Task: estimate the HSE06 ΔSCF on r2SCAN+rVV10 geometries result for a surface Hf atom (bonded to 6 O and H; 1.2 Å below the adsorbate-free surface's top heavy atom) beside intact adsorbed trisilylamine on bare, unpassivated (001) surface of the monoclinic polymorph of HfO2 (coverage 0.95 per nm²) (remark: its lab check passed, but had no case like this; the surface is metastable, as it has a lower form; its calibration, in a metal, may not carry over; at best metastable, as a reacted form is lower; a bond of the surface opens; less sure for a transition metal in a compound).
Answer: Hf 4f7/2 core-level binding energy (CLBE, from the surface's pre-adsorption vacuum level, aligned to one measured peak) 22.16 eV